Calculated properties

HfZr2 [Cmcm], (100) surface / DFT-r2SCAN / electron work function 3.0 eV
rhombohedral Gd3YO6 [R-3] / DFT-r2SCAN / max. atomic moment 6.84 μB / μ_0M_s 0.00 T / magnetic energy difference ΔE = E_other − EFM (lowest-energy other order) -4 meV per magnetic atom
trigonal BaInSiH [P3m1] / r2SCAN+rVV10 / magnetization M 0.0 μ_B/atom
BaBe2Si2O7 [Pmn21] / DFT-r2SCAN / calculated VBM–CBM gap 6.6 eV
monoclinic GaSbF8 [C2/m] / DFT-r2SCAN / mean atomic volume 13 Å3/atom
CsTl2F3 [P21/m] / DFT-HSE06 / calculated VBM–CBM gap 3.8 eV
orthorhombic YRe2SiC [Cmcm] / DFT-r2SCAN / enthalpy of formation -0.5 eV/atom
tetragonal BiZnO2Cl [P4mm] / r2SCAN+D4 / mass density 6.42 g/cm3 / energy relative to the most stable decomposition products 40 meV per atom
orthorhombic Ba2CuNiN2 [Pmmm] / DFT-r2SCAN / enthalpy of formation -0.5 eV/atom
Ge:Ga ([Ga] = 10^20.29 cm⁻³) grown at 420 °C / r2SCAN (remark: in holes, at the solubility limit) / doping limit in cm⁻³ (log10) 20.60
rhombohedral BaCu2Ga [R-3m], (10-17) face / DFT-PBE / surface formation energy 0.7 J m-2
F–Si–Si–Br surface dimer under +2% strain / DFT-PBE / energy cost of strain and steric crowding 0.15 eV per dimer / ionisation energy 5.71 eV